[PBE0] monoclinic HfO2 (P21/c), Nb on Hf's site next to Y on Hf's site: pairing energy for Nb_{Hf}^• + Y_{Hf}^× → (Nb_{Hf}–Y_{Hf})^• (positive means attraction) = 0.16 eV, pairing energy for Nb_{Hf}^• + Y_{Hf}′ → (Nb_{Hf}–Y_{Hf})^× (positive means attraction) = 0.34 eV, pairing energy for Nb_{Hf}^× + Y_{Hf}′ → (Nb_{Hf}–Y_{Hf})′ (positive means attraction) = 0.07 eV, pairing energy for Nb_{Hf}′ + Y_{Hf}′ → (Nb_{Hf}–Y_{Hf})′′ (positive means attraction) = -0.17 eV
[HSE06] periclase (magnesium monoxide), defect pair of nitrogen at the oxygen position and sodium at the magnesium position (NO–NaMg): pairing energy for N_{O}^••• + Na_{Mg}^× → (N_{O}–Na_{Mg})^••• (positive means attraction) = 2.26 eV, pairing energy for N_{O}^• + Na_{Mg}′ → (N_{O}–Na_{Mg})^× (positive means attraction) = 0.70 eV, pairing energy for N_{O}^× + Na_{Mg}′ → (N_{O}–Na_{Mg})′ (positive means attraction) = 0.14 eV, pairing energy for N_{O}′ + Na_{Mg}′ → (N_{O}–Na_{Mg})′′ (positive means attraction) = -0.92 eV
[r2SCAN] zinc-blende GaP (F-43m), N on P's site next to Zn on Ga's site: pairing energy for N_{P}^× + Zn_{Ga}′ → (N_{P}–Zn_{Ga})′ (positive means attraction) = 0.17 eV
[HSE06] diamond cubic elemental silicon, defect pair of substitutional germanium and a chromium interstitial defect (Ge_{Si}–Cr_{i}): pairing energy for Ge_{Si}^× + Cr_{i}^• → (Ge_{Si}–Cr_{i})^• (positive means attraction) = -0.01 eV
[r2SCAN] alpha-quartz SiO2 (P3221), Mg on Si's site next to interstitial Cu (remark: Mg_Si–Cu_i can rearrange into a lower defect; the host may rearrange around Mg_Si(0)): pairing energy for Mg_{Si}^× + Cu_{i}^•• → (Mg_{Si}–Cu_{i})^•• (positive means attraction) = 2.28 eV
[PBE0] theta-aluminum(III) oxide, defect pair of fluorine at the oxygen position and fluorine at the oxygen position (FO–FO): pairing energy for F_{O}^• + F_{O}^• → (F_{O}–F_{O})^•• (positive means attraction) = -0.39 eV, pairing energy for F_{O}′ + F_{O}^• → (F_{O}–F_{O})^× (positive means attraction) = 1.18 eV, pairing energy for F_{O}′ + F_{O}^× → (F_{O}–F_{O})′ (positive means attraction) = 1.35 eV, pairing energy for F_{O}′ + F_{O}′ → (F_{O}–F_{O})′′ (positive means attraction) = 0.72 eV
[HSE06] wurtzite gallium mononitride (P63mc, no. 186), defect pair of scandium at the gallium position and tin at the gallium position (ScGa–SnGa): pairing energy for Sc_{Ga}^× + Sn_{Ga}^• → (Sc_{Ga}–Sn_{Ga})^• (positive means attraction) = 0.00 eV
[r2SCAN] hafnium zirconate (Pc, no. 7), defect pair of lanthanum at the hafnium position and magnesium at the hafnium position (LaHf–MgHf), ordered alloy structure: pairing energy for La_{Hf}′ + Mg_{Hf}′′ → (La_{Hf}–Mg_{Hf})′′′ (positive means attraction) = -0.14 eV
[HSE06] 4H-SiC (P63mc), As on Si's site next to As on Si's site: pairing energy for As_{Si}^• + As_{Si}^• → (As_{Si}–As_{Si})^•• (positive means attraction) = -0.48 eV
[PBE0] beta-trisilicon tetranitride (P63/m, no. 176), defect pair of magnesium at the silicon position and an oxygen interstitial defect (Mg_{Si}–O_{i}) (remark: the host may rearrange around Mg_Si–O_i(-4); Mg_Si–O_i(-4) may not be converged; Mg_Si–O_i can rearrange into a lower defect; the host may rearrange around O_i(-2)): pairing energy for Mg_{Si}′′ + O_{i}′′ → (Mg_{Si}–O_{i})′′′′ (positive means attraction) = -1.33 eV
[HSE06] indium gallium zinc oxide (P2/m, no. 10), defect pair of lithium at the zinc position and tin at the gallium position (LiZn–SnGa), ordered alloy structure: pairing energy for E_F at the VBM (positive means attraction) = -0.09 eV, pairing energy for E_F at midgap (positive means attraction) = 0.49 eV, pairing energy for E_F at the CBM (positive means attraction) = 0.49 eV, pairing energy for neutral defects (positive means attraction) = 2.87 eV
[HSE06] 2H-tungsten(IV) selenide, defect pair of nitrogen at the selenium position and oxygen at the selenium position (NSe–OSe): pairing energy for E_F at the VBM (positive means attraction) = 0.03 eV, pairing energy for E_F at midgap (positive means attraction) = 0.18 eV, pairing energy for E_F at the CBM (positive means attraction) = 0.18 eV, pairing energy for neutral defects (positive means attraction) = 0.03 eV